At the DFT-r2SCAN level, ordered Zr$_{0.5}$Ti$_{0.5}$Co [No. 123] shows an average imaginary part of the interband relative permittivity (800–2500 nm) of 20. At the DFT-r2SCAN level, In$_7$GeIrO$_8$ [No. 216] shows a volume of 15.4 Å3/atom. At the DFT-r2SCAN level, nickel copper antimonide (Ni$_5$CuSb$_2$) [No. 139] shows a ρλ product along the least favorable axis of 10.4 ×10⁻¹⁶ Ω m² and a spin polarisation of the current of 51 %. At the r2SCAN+rVV10 level, Rb3P2Cl9 [P-3m1] shows a volume of 26.5 Å3/atom. At the DFT-r2SCAN level, LiAmSiO$_4$ [No. 14] shows an Am 6d electron count per atom (filled states) of 1.1, an americium 6d band centre (filled states only, valence band top at zero) of -4.79 eV, an Am 5f electron count per atom (filled states) of 6.2, an americium 5f band centre (filled states only, valence band top at zero) of -0.54 eV, a Si 3p electron count per atom (filled states) of 0.9 and a silicon 3p band centre (filled states only, valence band top at zero) of -5.78 eV. At the r2SCAN+U level, strontium scandium vanadium oxide (Sr$_3$ScV$_2$O$_9$) [No. 164] shows a ρλ product along the least favorable axis of 68.1 ×10⁻¹⁶ Ω m² and a spin polarisation of the current of 100 %. At the r2SCAN+U level, V$_2$OF$_5$ [No. 1] shows a V 3d electron count per atom (filled states) of 2.9, a vanadium 3d band centre (filled states only, valence band top at zero) of -3.08 eV, an O 2p electron count per atom (filled states) of 4.6, an oxygen 2p band centre (filled states only, valence band top at zero) of -3.84 eV, a F 2p electron count per atom (filled states) of 5.6 and a fluorine 2p band centre (filled states only, valence band top at zero) of -4.93 eV. At the DFT-r2SCAN level, Zr2AgAu [P4mm] shows a stiffness coefficient c$_{11}$ of 175 GPa, a stiffness coefficient c$_{12}$ of 102 GPa, a stiffness coefficient c$_{13}$ of 103 GPa, a stiffness coefficient c$_{33}$ of 181 GPa, a stiffness coefficient c$_{44}$ of 75.0 GPa and a stiffness coefficient c$_{66}$ of 74.1 GPa.